Relaxed structures from a DFT study of O on P's site at the P core of the 30° Shockley partial in GaP (F-43m)

They can include metastable forms and reference structures, such as a clean host or a free molecule. Learned potentials proposed many of the starting structures, and made any amorphous part.

The host after the guest has left (288 Ga and 288 P atoms), relaxed in r2SCAN:
576
Lattice="20.6184 -18.908 0.9328 19.5518 18.908 -0.8187 0 0 15.4207" pbc="T T T"
Ga 12.05 6.709 -0.267
P 12.031 9.076 -0.325
Ga 27.626 9.823 -0.296
P 16.542 5.897 -0.168
P 23.226 5.876 -0.152
Ga 25.444 6.659 -0.208
P 18.738 9.024 -0.159
P 25.415 9.017 -0.218
Ga 14.272 9.841 -0.214
Ga 20.964 9.794 -0.161
P 14.283 12.202 -0.192
Ga 23.175 12.92 -0.18
Ga 16.606 3.538 -0.106
Ga 23.286 3.517 -0.097
Ga 18.771 6.666 -0.144
P 20.955 12.152 -0.134
Ga 16.521 12.972 -0.124
P 23.191 15.276 -0.123
P 16.571 15.331 -0.039
Ga 18.802 16.123 -0.014
Ga 12.433 -2.76 0.184
Ga 25.815 -2.753 0.232
P 10.241 -3.585 0.301
P 28.166 -6.666 0.407
Ga 10.27 -5.941 0.364
P 30.424 -3.442 0.392
P 8.062 -6.74 0.537
Ga 30.406 -5.827 0.491
Ga 5.854 -2.907 0.459
Ga 32.695 -2.694 0.83
Ga 3.879 0.378 0.789
P 39.58 -0.419 1.104
Ga 37.4 0.403 1.147
P 32.887 -0.35 1.238
P 4.168 2.711 1.218
Ga 33.172 3.609 1.442
Ga 6.448 3.474 1.483
P 6.433 5.86 1.461
P 33.203 5.961 1.468
P 30.962 2.881 1.605
Ga 8.671 6.687 1.556
Ga 28.763 6.717 1.592
P 28.749 9.061 1.599
Ga 10.904 9.881 1.578
P 11.024 2.761 1.7
P 13.188 5.921 1.682
P 26.562 5.89 1.711
Ga 15.422 6.693 1.748
P 15.397 9.055 1.724
Ga 24.304 9.806 1.714
P 24.287 12.167 1.736
P 17.733 2.748 1.838
P 24.402 2.736 1.835
Ga 19.954 3.525 1.846
Ga 26.614 3.528 1.77
Ga 13.252 3.558 1.759
P 19.893 5.885 1.791
Ga 22.115 6.664 1.776
P 22.083 9.023 1.762
Ga 17.632 9.825 1.768
P 17.64 12.187 1.8
Ga 19.871 12.965 1.808
Ga 22.156 16.117 1.849
P 9.008 -0.436 1.917
P 15.648 -0.394 1.942
P 28.888 -0.392 1.878
Ga 11.199 0.41 1.909
Ga 17.855 0.39 1.945
Ga 24.517 0.377 1.932
P 19.924 15.328 1.884
P 22.299 -0.415 1.965
P 18.014 -16.138 2.134
Ga 20.24 -15.343 2.124
P 20.212 -3.55 2.092
P 13.546 -3.546 2.115
Ga 15.754 -2.753 2.072
Ga 22.44 -2.772 2.107
P 20.303 -12.984 2.191
Ga 15.868 -12.177 2.221
Ga 22.536 -12.204 2.226
P 15.862 -9.819 2.227
P 22.555 -9.843 2.23
Ga 18.086 -9.044 2.202
P 18.052 -6.684 2.167
P 24.777 -6.698 2.242
Ga 13.599 -5.906 2.195
Ga 20.28 -5.911 2.171
P 26.967 -3.537 2.203
Ga 9.11 -2.79 2.205
Ga 29.2 -2.708 2.242
Ga 30.946 0.622 2.242
Ga 11.414 -9.059 2.307
Ga 24.791 -9.06 2.297
P 11.389 -6.707 2.279
Ga 27.011 -5.896 2.306
P 29.289 -9.845 2.427
Ga 6.928 -5.903 2.448
P 31.534 -6.65 2.455
P 6.899 -3.518 2.461
Ga 33.787 -5.898 2.66
P 33.838 -3.538 2.742
Ga 36.104 -2.771 2.837
P 2.837 -0.422 2.783
Ga 0.609 0.39 2.879
P 36.347 -0.416 3.067
Ga 34.153 0.368 3.149
P 34.261 2.759 3.329
Ga 32.094 6.747 3.408
P 7.632 2.739 3.468
Ga 29.892 3.693 3.541
P 9.822 5.918 3.511
P 29.863 6.018 3.523
P 12.036 9.086 3.53
Ga 27.625 9.837 3.527
Ga 9.863 3.556 3.578
Ga 12.054 6.718 3.584
Ga 25.448 6.672 3.642
P 25.415 9.03 3.63
Ga 14.278 9.854 3.641
P 14.381 2.762 3.713
P 27.731 2.752 3.69
Ga 16.607 3.541 3.75
P 16.545 5.901 3.688
P 23.23 5.88 3.702
Ga 18.774 6.673 3.712
P 18.746 9.034 3.697
Ga 20.973 9.811 3.695
P 14.291 12.218 3.665
P 20.974 12.172 3.725
Ga 16.534 12.985 3.733
Ga 23.194 12.953 3.685
P 12.322 -0.397 3.85
Ga 7.919 0.397 3.762
Ga 14.521 0.403 3.843
Ga 27.796 0.369 3.819
P 21.07 2.735 3.785
Ga 23.286 3.52 3.758
P 16.598 15.347 3.824
P 23.223 15.315 3.757
Ga 18.846 16.137 3.838
P 18.961 -0.404 3.894
P 25.597 -0.412 3.897
Ga 21.18 0.375 3.884
P 21.374 -16.151 4.029
P 16.863 -3.539 4.016
Ga 12.423 -2.757 4.029
Ga 19.085 -2.762 4.007
Ga 23.619 -15.367 4.061
Ga 16.919 -15.347 4.081
P 16.971 -12.982 4.137
P 23.67 -13.001 4.145
Ga 19.196 -12.2 4.125
P 19.202 -9.838 4.132
P 14.711 -6.677 4.128
P 21.407 -6.701 4.112
Ga 16.932 -5.898 4.091
P 10.229 -3.575 4.128
P 23.578 -3.562 4.061
Ga 25.807 -2.761 4.095
P 12.528 -9.809 4.231
P 25.927 -9.84 4.242
Ga 21.434 -9.063 4.153
Ga 14.748 -9.034 4.16
Ga 10.268 -5.929 4.204
Ga 23.64 -5.922 4.153
P 30.438 -3.438 4.244
Ga 25.909 -12.206 4.27
Ga 28.166 -9.034 4.328
P 8.054 -6.715 4.34
P 28.17 -6.659 4.261
Ga 30.412 -5.823 4.346
Ga 5.869 -2.767 4.496
Ga 32.729 -2.727 4.674
Ga 31.005 0.621 4.725
P 5.995 -0.42 4.805
Ga 3.863 0.434 4.773
P 39.702 -0.405 4.952
Ga 37.462 0.395 5.015
P 33.057 -0.408 5.084
P 4.123 2.777 5.067
Ga 6.388 3.568 5.278
Ga 33.192 3.615 5.272
P 6.415 5.921 5.286
P 33.211 5.964 5.313
P 30.996 2.868 5.419
Ga 8.665 6.695 5.404
Ga 10.904 9.881 5.433
P 11.016 2.757 5.541
P 13.182 5.921 5.535
Ga 28.755 6.741 5.467
P 28.734 9.088 5.453
Ga 26.607 3.536 5.604
Ga 13.238 3.561 5.611
P 19.887 5.88 5.646
P 26.559 5.898 5.563
Ga 15.418 6.693 5.601
Ga 22.111 6.658 5.63
P 22.079 9.018 5.617
P 15.396 9.054 5.577
Ga 17.632 9.825 5.622
Ga 24.299 9.796 5.571
P 24.291 12.153 5.593
P 9.096 -0.442 5.707
P 29.056 -0.343 5.723
P 17.722 2.744 5.697
P 24.399 2.737 5.69
Ga 19.948 3.52 5.704
P 17.646 12.186 5.654
Ga 19.877 12.968 5.665
P 19.939 15.333 5.749
Ga 22.169 16.13 5.719
P 15.602 -0.394 5.811
P 22.289 -0.418 5.831
Ga 11.236 0.414 5.762
Ga 17.827 0.385 5.806
Ga 24.493 0.378 5.809
P 20.214 -3.554 5.949
Ga 15.733 -2.753 5.932
P 18.036 -16.143 5.991
Ga 20.27 -15.362 5.977
P 20.318 -12.998 6.046
P 18.055 -6.687 6.022
Ga 20.281 -5.913 6.027
P 13.517 -3.539 5.977
Ga 22.44 -2.775 5.966
Ga 15.873 -12.175 6.072
Ga 22.556 -12.224 6.083
P 22.564 -9.856 6.088
P 15.866 -9.818 6.08
Ga 18.088 -9.045 6.058
P 11.368 -6.683 6.142
P 24.786 -6.702 6.102
Ga 13.585 -5.899 6.053
P 26.987 -3.522 6.056
Ga 9.129 -2.784 6.055
Ga 29.226 -2.677 6.09
Ga 24.801 -9.072 6.162
Ga 11.403 -9.041 6.167
Ga 27.02 -5.888 6.162
P 29.289 -9.839 6.281
P 31.534 -6.65 6.311
Ga 6.959 -5.995 6.304
P 6.972 -3.658 6.333
Ga 33.786 -5.896 6.522
P 33.833 -3.534 6.615
Ga 36.098 -2.759 6.691
P 2.9 -0.418 6.766
Ga 0.656 0.387 6.809
Ga 7.202 0.374 6.759
P 36.3 -0.396 6.92
Ga 34.079 0.428 7.043
P 7.5 2.701 7.199
P 34.253 2.794 7.188
Ga 32.09 6.727 7.255
Ga 9.774 3.483 7.388
Ga 29.895 3.585 7.371
P 9.78 5.865 7.356
P 29.877 5.942 7.359
Ga 12.021 6.681 7.436
P 12.02 9.058 7.384
Ga 27.622 9.826 7.397
P 27.71 2.765 7.534
P 16.532 5.892 7.543
Ga 25.443 6.659 7.498
P 25.412 9.016 7.486
Ga 14.264 9.831 7.495
P 14.284 12.196 7.517
Ga 23.198 12.942 7.542
Ga 27.868 0.413 7.614
P 21.069 2.73 7.64
P 14.352 2.753 7.57
Ga 16.589 3.532 7.608
Ga 23.287 3.517 7.613
P 23.225 5.874 7.557
Ga 18.765 6.665 7.568
P 18.739 9.027 7.552
Ga 20.968 9.803 7.551
P 20.972 12.167 7.582
Ga 16.526 12.97 7.583
P 23.247 15.312 7.617
P 12.241 -0.408 7.743
P 18.955 -0.41 7.744
P 25.652 -0.402 7.726
Ga 14.472 0.398 7.73
Ga 21.17 0.371 7.742
P 16.588 15.331 7.668
Ga 18.828 16.122 7.69
P 21.39 -16.152 7.904
Ga 23.634 -15.373 7.944
Ga 16.926 -15.344 7.934
Ga 16.929 -5.905 7.942
P 23.586 -3.559 7.915
P 16.862 -3.546 7.864
Ga 12.392 -2.768 7.904
Ga 19.083 -2.767 7.859
Ga 25.816 -2.754 7.943
P 16.972 -12.98 7.989
P 23.679 -13.011 8.027
Ga 19.2 -12.204 7.975
P 19.205 -9.84 7.985
Ga 21.437 -9.065 8.005
Ga 14.743 -9.043 8.01
P 14.708 -6.685 7.976
P 21.412 -6.702 7.966
Ga 23.645 -5.921 8.007
P 10.181 -3.542 8.033
P 25.934 -9.868 8.115
P 12.524 -9.825 8.075
P 28.167 -6.667 8.119
Ga 10.248 -5.909 8.079
P 30.424 -3.444 8.101
Ga 25.927 -12.246 8.156
Ga 28.166 -9.044 8.188
P 8.049 -6.738 8.23
Ga 30.406 -5.828 8.202
Ga 5.945 -2.901 8.321
Ga 32.694 -2.694 8.535
P 6.45 -0.603 8.698
P 39.647 -0.419 8.79
Ga 4.049 0.365 8.784
Ga 37.446 0.401 8.836
P 32.876 -0.348 8.931
P 4.155 2.72 8.959
Ga 33.172 3.61 9.146
Ga 6.427 3.408 9.178
P 6.441 5.81 9.174
P 33.201 5.961 9.172
P 30.959 2.887 9.31
Ga 8.664 6.661 9.267
Ga 28.763 6.708 9.293
P 28.747 9.049 9.293
Ga 10.897 9.867 9.287
P 10.9 2.725 9.389
P 13.146 5.882 9.389
P 26.561 5.886 9.417
P 15.378 9.032 9.433
Ga 24.283 9.758 9.426
P 17.719 2.738 9.547
P 24.403 2.733 9.544
Ga 13.18 3.511 9.462
Ga 26.613 3.525 9.478
P 19.879 5.869 9.5
Ga 22.103 6.642 9.485
Ga 15.392 6.665 9.456
P 22.063 8.995 9.473
Ga 17.616 9.808 9.477
P 24.254 12.104 9.456
P 17.627 12.172 9.51
Ga 19.859 12.95 9.52
P 15.618 -0.405 9.648
P 28.884 -0.393 9.586
Ga 10.955 0.38 9.558
Ga 24.52 0.375 9.643
Ga 19.944 3.513 9.555
P 19.91 15.315 9.603
Ga 22.144 16.086 9.577
P 22.305 -0.418 9.677
Ga 17.834 0.382 9.654
P 18.034 -16.141 9.844
Ga 20.264 -15.353 9.834
P 13.53 -3.552 9.822
P 20.215 -3.555 9.801
Ga 15.74 -2.763 9.779
Ga 22.443 -2.775 9.818
P 20.314 -12.993 9.901
Ga 15.867 -12.179 9.926
Ga 22.549 -12.216 9.942
P 22.56 -9.853 9.945
P 15.862 -9.821 9.933
Ga 18.086 -9.048 9.909
P 18.054 -6.688 9.875
Ga 13.591 -5.911 9.904
Ga 20.281 -5.915 9.88
P 26.967 -3.54 9.914
P 8.447 -0.585 9.851
Ga 30.939 0.627 9.941
Ga 11.408 -9.06 10.011
Ga 24.799 -9.077 10.018
P 11.379 -6.704 9.983
P 24.78 -6.71 9.958
Ga 27.011 -5.901 10.018
Ga 9.018 -2.884 10.003
Ga 29.199 -2.71 9.951
P 29.285 -9.865 10.138
P 31.529 -6.662 10.163
Ga 6.915 -6.065 10.195
P 6.875 -3.74 10.272
Ga 33.781 -5.906 10.366
P 33.831 -3.544 10.445
Ga 36.094 -2.775 10.533
P 2.784 -0.451 10.582
Ga 0.566 0.394 10.62
P 36.33 -0.417 10.735
Ga 34.14 0.368 10.833
P 34.257 2.759 11.032
Ga 32.092 6.742 11.113
P 7.569 2.631 11.229
Ga 29.89 3.693 11.249
P 9.792 5.869 11.229
P 29.86 6.017 11.231
P 12.019 9.059 11.24
Ga 27.637 9.762 11.246
Ga 9.803 3.494 11.322
Ga 12.028 6.685 11.3
P 25.411 9.001 11.341
P 14.341 2.744 11.411
P 27.73 2.751 11.399
P 16.524 5.88 11.395
P 23.225 5.866 11.411
Ga 25.444 6.65 11.353
Ga 18.756 6.651 11.42
P 18.725 9.009 11.407
Ga 14.261 9.834 11.35
Ga 20.951 9.776 11.406
P 20.938 12.132 11.44
P 14.273 12.201 11.373
Ga 23.158 12.883 11.404
Ga 16.514 12.97 11.44
P 12.195 -0.419 11.499
Ga 14.442 0.386 11.515
Ga 27.796 0.369 11.529
P 21.067 2.727 11.492
Ga 16.581 3.521 11.452
Ga 23.283 3.509 11.467
P 23.15 15.234 11.492
P 16.562 15.332 11.528
Ga 18.796 16.126 11.542
P 18.96 -0.41 11.592
P 25.599 -0.413 11.608
Ga 21.179 0.37 11.59
P 16.863 -3.545 11.718
Ga 12.403 -2.773 11.733
Ga 19.084 -2.767 11.711
P 21.373 -16.153 11.759
Ga 23.625 -15.377 11.815
Ga 16.916 -15.346 11.782
P 16.968 -12.981 11.842
Ga 19.193 -12.2 11.828
P 19.201 -9.838 11.839
P 14.711 -6.683 11.832
P 21.408 -6.703 11.822
Ga 16.932 -5.903 11.796
P 23.579 -3.564 11.772
Ga 25.808 -2.762 11.806
P 23.674 -13.014 11.873
P 12.526 -9.815 11.933
Ga 21.433 -9.065 11.861
Ga 14.746 -9.039 11.866
Ga 10.265 -5.969 11.926
Ga 23.641 -5.924 11.863
P 10.222 -3.612 11.868
Ga 7.725 0.325 11.883
Ga 25.927 -12.263 12.001
P 25.935 -9.881 11.962
Ga 28.165 -9.051 12.04
P 28.168 -6.672 11.972
P 30.434 -3.444 11.952
P 8.076 -6.814 12.068
Ga 30.408 -5.831 12.054
Ga 5.804 -2.95 12.246
Ga 32.724 -2.729 12.38
Ga 31.005 0.621 12.426
P 39.576 -0.411 12.63
Ga 3.712 0.39 12.58
Ga 37.375 0.4 12.7
P 33.058 -0.408 12.782
P 4.115 2.723 12.82
P 5.77 -0.642 12.924
Ga 33.188 3.614 12.978
P 6.422 5.846 13.041
P 33.208 5.964 13.021
P 30.993 2.867 13.127
Ga 6.407 3.465 13.072
Ga 8.662 6.672 13.128
Ga 10.898 9.871 13.144
P 13.178 5.911 13.248
Ga 28.759 6.722 13.189
P 28.742 9.064 13.184
P 11.015 2.743 13.269
Ga 26.607 3.531 13.317
Ga 13.237 3.552 13.326
P 26.558 5.891 13.278
Ga 22.106 6.644 13.339
Ga 15.413 6.682 13.312
P 15.386 9.042 13.287
P 22.071 8.999 13.327
Ga 17.619 9.809 13.333
Ga 24.293 9.765 13.281
P 24.283 12.115 13.305
P 29.058 -0.344 13.432
P 17.716 2.739 13.397
P 24.398 2.734 13.401
Ga 19.944 3.512 13.409
P 19.881 5.87 13.354
P 17.619 12.168 13.364
Ga 19.844 12.941 13.374
Ga 22.07 16.091 13.427
P 15.589 -0.397 13.477
P 22.288 -0.418 13.538
Ga 11.257 0.397 13.481
Ga 17.818 0.381 13.491
Ga 24.493 0.376 13.52
P 19.864 15.301 13.454
Ga 15.737 -2.754 13.63
P 9.118 -0.468 13.591
P 18.012 -16.141 13.699
Ga 20.245 -15.349 13.689
P 18.053 -6.686 13.73
Ga 20.279 -5.912 13.735
P 20.212 -3.553 13.656
P 13.525 -3.544 13.672
Ga 22.438 -2.774 13.673
P 20.306 -12.988 13.753
Ga 15.87 -12.175 13.779
Ga 22.546 -12.219 13.795
P 22.56 -9.853 13.797
P 15.863 -9.819 13.788
Ga 18.086 -9.045 13.765
P 24.786 -6.706 13.809
Ga 13.591 -5.906 13.759
P 26.987 -3.524 13.766
Ga 9.135 -2.833 13.798
Ga 29.227 -2.678 13.8
Ga 11.409 -9.064 13.877
Ga 24.801 -9.077 13.867
P 11.382 -6.711 13.85
Ga 27.02 -5.89 13.87
P 29.284 -9.858 13.994
P 31.527 -6.658 14.021
Ga 6.969 -6.094 14.011
P 7 -3.777 14.033
Ga 33.778 -5.902 14.232
P 33.82 -3.539 14.325
Ga 36.079 -2.76 14.403
P 2.564 -0.439 14.421
Ga 0.428 0.416 14.486
P 36.271 -0.396 14.636
Ga 34.059 0.428 14.755
P 34.241 2.795 14.898
P 7.642 2.706 15.048
Ga 32.093 6.722 14.97
Ga 29.898 3.58 15.088
P 9.818 5.904 15.079
P 29.88 5.937 15.082
P 5.873 -0.622 15.178
P 27.711 2.764 15.247
Ga 9.869 3.541 15.158
Ga 27.87 0.412 15.326
P 21.068 2.732 15.348
P 14.381 2.759 15.276
P 12.336 -0.4 15.438
P 18.948 -0.406 15.442
P 25.653 -0.401 15.437
Ga 7.969 0.384 15.408
Ga 14.532 0.402 15.421
Ga 21.166 0.373 15.446
P 21.348 -16.142 15.615
Ga 16.91 -15.34 15.644
P 23.584 -3.555 15.623
P 16.862 -3.542 15.57
Ga 19.082 -2.764 15.566
Ga 23.611 -15.371 15.667
P 16.965 -12.976 15.699
P 23.663 -13.007 15.734
Ga 19.19 -12.197 15.685
P 19.2 -9.835 15.695
Ga 21.431 -9.058 15.713
Ga 14.746 -9.044 15.722
P 14.711 -6.684 15.686
P 21.408 -6.696 15.674
Ga 16.931 -5.902 15.651
Ga 23.642 -5.917 15.712
P 25.929 -9.864 15.82
P 12.529 -9.832 15.792
Ga 25.914 -12.24 15.865
Ga 28.163 -9.043 15.895
